First-principles data

Compound & System & Method & Remark & IR intensity per cell with the field normal to the surface [km/mol] \\
\hline
otherwise H-covered Si(110) & band of the rock of SiH2 bonded to Cl and Ge (one mode per cell) at the reacting site before the step SiH2Cl* → SiH* + HCl(g) (at two bonded surface atoms (Ge-SiH2Cl and Ge-H)), 1.3 nm² cell & r²SCAN+rVV10 & not checked against measurements; this method's intensities are noisy on Si and Ge, and weak ones by twofold or more & 0.3 \\